At the HSE06 on r²SCAN geometries level, an O atom (bonded to 2 Ga and 2 Zn; 3.52 Å from the defect) at an O vacancy holding two H (charge +2; as one H on metal and a hydroxyl; the missing O was bonded to 1 Ga and 3 Zn; nearest metals Ga at 1.6 Å, Zn at 2.1 Å, Zn at 2.1 Å, Zn at 2.6 Å and In at 3.4 Å) in amorphous oxide with a metal composition of In:Ga:Zn = 1:3:6 (remark: such values missed their lab check; a learned potential made the glass) shows a ¹⁷O quadrupolar coupling constant C_Q of -2.47 MHz.
According to LAK on r²SCAN geometries, an O atom (bonded to 4 Zn; 3.18 Å from the defect) at an O vacancy holding two H (charge +2; as one H on metal and a hydroxyl; the missing O was bonded to 2 Ga and 1 Zn; nearest metals Ga at 1.7 Å, Zn at 2.0 Å, Ga at 2.9 Å, Zn at 3.0 Å and Ga at 3.3 Å) in non-crystalline Ga-Zn oxide of metal composition Ga:Zn = 1:5 (remark: such values missed their lab check; a learned potential made the glass) has a ¹⁷O quadrupolar coupling constant C_Q of 2.02 MHz.
At the HSE06 on r²SCAN geometries level, an O atom (bonded to 2 In and 2 Zn; 3.98 Å from the defect) at interstitial H (charge -1; as a hydroxyl; nearest metals In at 2.5 Å, In at 2.5 Å, Zn at 2.5 Å, In at 2.6 Å and In at 2.7 Å) in amorphous oxide with a metal composition of In:Ga:Zn = 5:1:3 (remark: such values missed their lab check; a learned potential made the glass; it may ionize in a larger cell; metals trap two of the electrons, and in HSE06 such forms are almost never as stable as charge +1; includes a lasting rearrangement of the glass) shows a ¹⁷O quadrupolar coupling constant C_Q of 2.80 MHz.
According to HSE06 on r²SCAN geometries, an O atom (bonded to 1 Ga and 2 Zn; 3.53 Å from the defect) at interstitial H (charge +1; as a hydroxyl; nearest metals Ga at 2.3 Å, Ga at 2.6 Å, In at 2.7 Å, Ga at 2.8 Å and In at 3.0 Å) in amorphous oxide with a metal composition of In:Ga:Zn = 1:2:1 (remark: such values missed their lab check; a learned potential made the glass) has a ¹⁷O quadrupolar coupling constant C_Q of 5.03 MHz.
According to DFT (r2SCAN), an O atom (bonded to 1 In and 2 Ga; 2.53 Å from the defect) at an O vacancy (charge +2; the missing O was bonded to 1 In and 2 Ga; nearest metals Ga at 2.0 Å, Ga at 2.3 Å, In at 2.5 Å, Ga at 2.9 Å and Ga at 3.1 Å) in amorphous In-Ga oxide (In:Ga = 1:2) (remark: such values missed their lab check; a learned potential made the glass) has a ¹⁷O quadrupolar coupling constant C_Q of 4.38 MHz and an EFG tensor asymmetry of 0.87.
At the DFT (r2SCAN) level, an O atom (bonded to 3 Ga at 1.87 to 1.91 Å) in amorphous oxide with a metal composition of In:Ga:Zn = 2:3:1 (quenched, defect-free, sample ID 3) (remark: such values missed their lab check; a learned potential made the glass) shows a ¹⁷O quadrupolar coupling constant C_Q of 6.05 MHz and an EFG tensor asymmetry of 0.35.
At the DFT (r2SCAN) level, an O atom (bonded to 2 In and 1 Ga at 1.84 to 2.14 Å) in non-crystalline In-Ga oxide of metal composition In:Ga = 3:1 (quenched, defect-free, sample ID 6) (remark: such values missed their lab check; a learned potential made the glass) shows a ¹⁷O quadrupolar coupling constant C_Q of 4.61 MHz and an EFG tensor asymmetry of 0.23.
According to DFT (r2SCAN), an O atom (bonded to 2 In and 1 Ga; 2.56 Å from the defect) at interstitial H (charge -1; as H on metal; nearest metals Ga at 1.6 Å, Zn at 1.8 Å, Ga at 2.9 Å, Ga at 3.2 Å and In at 3.4 Å) in amorphous oxide with a metal composition of In:Ga:Zn = 3:2:1 (remark: such values missed their lab check; a learned potential made the glass; usually not the lowest form at this charge) has a ¹⁷O quadrupolar coupling constant C_Q of 5.38 MHz and an EFG tensor asymmetry of 0.42.
At the DFT (r2SCAN) level, an O atom (bonded to 2 Ga and 1 Zn at 1.81 to 1.96 Å) in amorphous Ga-Zn oxide (Ga:Zn = 5:1) (defect-free, quenched sample 5) (remark: such values missed their lab check; a learned potential made the glass) shows a ¹⁷O quadrupolar coupling constant C_Q of 4.80 MHz and an EFG tensor asymmetry of 0.76.
According to DFT (r2SCAN), an O atom (bonded to 2 In and 2 Zn at 1.94 to 2.15 Å) in amorphous oxide with a metal composition of In:Ga:Zn = 5:1:6 (quenched, defect-free, sample ID 6) (remark: such values missed their lab check; a learned potential made the glass) has a ¹⁷O quadrupolar coupling constant C_Q of -3.27 MHz and an EFG tensor asymmetry of 0.38.
According to HSE06 on r²SCAN geometries, an O atom (bonded to 4 Ga at 1.83 to 2.03 Å) in amorphous Ga2O3 (defect-free, quenched sample 6) (remark: such values missed their lab check; a learned potential made the glass) has a ¹⁷O quadrupolar coupling constant C_Q of -2.09 MHz.
At the LAK on r²SCAN geometries level, an O atom (bonded to 2 In and 2 Zn; 3.23 Å from the defect) at an O vacancy (charge +2; the missing O was bonded to 2 In, 1 Ga and 1 Zn; nearest metals In at 2.3 Å, Zn at 2.5 Å, Ga at 2.8 Å, In at 2.8 Å and Ga at 3.0 Å) in amorphous In-Ga-Zn oxide (In:Ga:Zn = 1:1:2) (remark: such values missed their lab check; a learned potential made the glass) shows a ¹⁷O quadrupolar coupling constant C_Q of 1.49 MHz.
According to DFT (r2SCAN), an O atom (bonded to 2 In, 1 Ga and 1 Zn; 2.78 Å from the defect) at an O vacancy holding two H (charge +2; as one H on metal and a hydroxyl; the missing O was bonded to 2 In and 2 Zn; nearest metals In at 2.1 Å, In at 2.2 Å, Zn at 2.6 Å, Zn at 3.1 Å and Zn at 3.2 Å) in amorphous oxide with a metal composition of In:Ga:Zn = 2:1:3 (remark: such values missed their lab check; a learned potential made the glass) has a ¹⁷O quadrupolar coupling constant C_Q of -2.48 MHz and an EFG tensor asymmetry of 0.76.
At the LAK on r²SCAN geometries level, an O atom (bonded to 3 In; to 4 In without the defect; 1.56 Å from the defect) at interstitial H (charge -1; as a hydroxyl; nearest metals In at 2.5 Å, In at 2.6 Å, In at 2.8 Å, In at 2.9 Å and In at 3.3 Å) in amorphous In2O3 (remark: such values missed their lab check; a learned potential made the glass; it may ionize in a larger cell; metals trap two of the electrons, and in HSE06 such forms are almost never as stable as charge +1) shows a ¹⁷O quadrupolar coupling constant C_Q of 1.99 MHz.
According to DFT (r2SCAN), an O atom (bonded to 3 In at 2.05 to 2.18 Å) in non-crystalline In-Zn oxide of metal composition In:Zn = 5:1 (quenched, defect-free, sample ID 4) (remark: such values missed their lab check; a learned potential made the glass) has a ¹⁷O quadrupolar coupling constant C_Q of 5.85 MHz and an EFG tensor asymmetry of 0.56.
According to LAK on r²SCAN geometries, an O atom (bonded to 3 In and 1 Zn; 3.29 Å from the defect) at interstitial H (charge -1; as H on metal; nearest metals Zn at 1.6 Å, Zn at 1.8 Å, Zn at 3.0 Å, Zn at 3.6 Å and Ga at 3.7 Å) in amorphous oxide with a metal composition of In:Ga:Zn = 3:1:2 (remark: such values missed their lab check; a learned potential made the glass; usually not the lowest form at this charge; includes a lasting rearrangement of the glass) has a ¹⁷O quadrupolar coupling constant C_Q of -1.28 MHz.
At the HSE06 on r²SCAN geometries level, an O atom (bonded to 3 Ga and 1 Zn; to 1 In and 2 Ga without the defect; 2.60 Å from the defect) at interstitial H (charge -1; as H on metal; nearest metals In at 1.8 Å, Ga at 2.2 Å, Ga at 2.5 Å, Ga at 2.7 Å and In at 2.8 Å) in amorphous oxide with a metal composition of In:Ga:Zn = 1:4:1 (remark: such values missed their lab check; a learned potential made the glass; usually not the lowest form at this charge; includes a lasting rearrangement of the glass) shows a ¹⁷O quadrupolar coupling constant C_Q of -3.25 MHz.
At the DFT (r2SCAN) level, an O atom (bonded to 2 In and 1 Ga; 2.59 Å from the defect) at an O vacancy (charge +2; the missing O was bonded to 1 In and 2 Ga; nearest metals Ga at 2.1 Å, Ga at 2.3 Å, In at 2.4 Å, Ga at 3.1 Å and Ga at 3.2 Å) in non-crystalline In-Ga oxide of metal composition In:Ga = 1:5 (remark: such values missed their lab check; a learned potential made the glass; includes a lasting rearrangement of the glass) shows a ¹⁷O quadrupolar coupling constant C_Q of 4.69 MHz and an EFG tensor asymmetry of 0.62.
At the HSE06 on r²SCAN geometries level, an O atom (bonded to 2 In and 2 Zn at 1.95 to 2.21 Å) in amorphous oxide with a metal composition of In:Ga:Zn = 2:1:2 (quenched, defect-free, sample ID 6) (remark: such values missed their lab check; a learned potential made the glass) shows a ¹⁷O quadrupolar coupling constant C_Q of 1.49 MHz.
According to LAK on r²SCAN geometries, an O atom (neighbours Ga at 1.83 Å (which has 4 O), Ga at 1.84 Å (4 O), Zn at 1.97 Å (3 O); 3.55 Å from the defect) at an O vacancy with one H 2.8 Å away (charge -1; as H on metal; the missing O was bonded to 2 Ga and 1 Zn; the metals nearest to the vacant site are Ga at 1.5 Å, Zn at 1.9 Å, Ga at 2.1 Å, Zn at 3.3 Å and Ga at 3.4 Å) in non-crystalline Ga-Zn oxide of metal composition Ga:Zn = 1:1 (remark: such values missed their lab check; a learned potential made the glass; metals trap two of the electrons) has a ¹⁷O quadrupolar coupling constant C_Q of 4.60 MHz and an EFG tensor asymmetry of 0.65.
According to DFT (r2SCAN), an O atom (bonded to 1 In and 3 Zn; to 2 In and 2 Zn without the defect; 3.62 Å from the defect) at interstitial H (charge -1; as a hydroxyl; nearest metals In at 2.5 Å, In at 2.6 Å, In at 2.8 Å, In at 2.9 Å and In at 3.3 Å) in amorphous In-Zn oxide (In:Zn = 1:2) (remark: such values missed their lab check; a learned potential made the glass; metals trap two of the electrons, and in HSE06 such forms are almost never as stable as charge +1; includes a lasting rearrangement of the glass) has a ¹⁷O quadrupolar coupling constant C_Q of -2.11 MHz and an EFG tensor asymmetry of 0.86.
At the DFT (r2SCAN) level, an O atom (bonded to 1 In and 3 Ga; 2.90 Å from the defect) at interstitial H (charge +1; as a hydroxyl; nearest metals Ga at 2.4 Å, In at 2.6 Å, Ga at 2.6 Å, In at 2.9 Å and In at 2.9 Å) in amorphous oxide with a metal composition of In:Ga:Zn = 3:1:1 (remark: such values missed their lab check; a learned potential made the glass) shows a ¹⁷O quadrupolar coupling constant C_Q of 2.90 MHz and an EFG tensor asymmetry of 0.31.
According to LAK on r²SCAN geometries, an O atom (bonded to 3 In and 1 Zn; 2.55 Å from the defect) at an O vacancy holding one H (charge -1; as H on metal; the missing O was bonded to 3 In; nearest metals In at 1.9 Å, In at 2.0 Å, In at 2.7 Å, Zn at 3.0 Å and Zn at 3.1 Å) in non-crystalline In-Zn oxide of metal composition In:Zn = 2:1 (remark: such values missed their lab check; a learned potential made the glass; it may ionize in a larger cell; metals trap two of the electrons, and in HSE06 such forms are almost never as stable as charge +1) has a ¹⁷O quadrupolar coupling constant C_Q of 4.41 MHz.
According to DFT (r2SCAN), an O atom (bonded to 3 In and 1 Ga; 3.12 Å from the defect) at an O vacancy holding one H (charge -1; as H on metal; the missing O was bonded to 2 In and 1 Ga; nearest metals Ga at 1.9 Å, In at 2.1 Å, In at 2.3 Å, In at 3.2 Å and Ga at 3.3 Å) in non-crystalline In-Ga oxide of metal composition In:Ga = 2:1 (remark: such values missed their lab check; a learned potential made the glass; metals trap two of the electrons, and in HSE06 such forms are almost never as stable as charge +1; the sign means little, as η is near 1) has a ¹⁷O quadrupolar coupling constant C_Q of 1.77 MHz and an EFG tensor asymmetry of 0.92.